PbZr2SnO8 (Cmm2) by PBEsol => mean distance from Zr to its 6 nearest neighbours 2.101 Å
orthorhombic Ba$_3$O$_9$SnTiZr (Amm2) by PBE => mean distance from Zr to its 6 nearest neighbours 2.102 Å
orthorhombic C$_3$Hf$_2$N$_2$NbZr$_2$ (Imm2) by r2SCAN => mean distance from Zr to its 6 nearest neighbours 2.297 Å
monoclinic HfSSe$_3$Zr (C2/m) by r2SCAN+D3(BJ) => mean distance from Zr to its 6 nearest neighbours 2.678 Å
monoclinic zirconium titanium nitride (ZrTi$_2$N$_3$) (C2/c) by PBEsol => mean distance from Zr to its 6 nearest neighbours 2.209 Å
orthorhombic hafnium zirconium nitride (HfZr$_2$N$_3$) (Immm) by PBEsol => mean distance from Zr to its 6 nearest neighbours 2.280 Å
monoclinic GeHfO$_8$TiZr (P2) by PBE => mean distance from Zr to its 6 nearest neighbours 2.087 Å, mean distance from Ge to its 6 nearest neighbours 1.944 Å
monoclinic zirconium tetraiodide (P2/c) by PBE+D3(BJ) => mean distance from Zr to its 6 nearest neighbours 2.874 Å
Hf6ZrTiN8 (Cm) by PBE => mean distance from Zr to its 6 nearest neighbours 2.279 Å, mean distance from Ti to its 6 nearest neighbours 2.241 Å
monoclinic GeO$_8$SiZr$_2$ (Pm) by PBEsol => mean distance from Zr to its 6 nearest neighbours 2.072 Å
Ca4Hf3ZrS12 (Pm) by PBEsol => mean distance from Zr to its 6 nearest neighbours 2.546 Å, mean distance from Hf to its 6 nearest neighbours 2.529 Å
monoclinic hafnium zirconium titanium oxide (HfZrTi$_2$O$_8$) (P2) by PBE => mean distance from Zr to its 6 nearest neighbours 2.111 Å, mean distance from Hf to its 6 nearest neighbours 2.091 Å
monoclinic zirconium tetrabromide (P2/c) by r2SCAN+D3(BJ) => mean distance from Zr to its 6 nearest neighbours 2.653 Å
monoclinic Ba$_2$Hf$_3$O$_{12}$Sn$_2$Zr (Cm) by PBEsol => mean distance from Zr to its 6 nearest neighbours 2.099 Å, mean distance from Hf to its 6 nearest neighbours 2.081 Å
orthorhombic yttrium hafnium zirconium oxide (Y$_2$HfZrO$_7$) (Imma) by PBE => mean distance from Zr to its 6 nearest neighbours 2.092 Å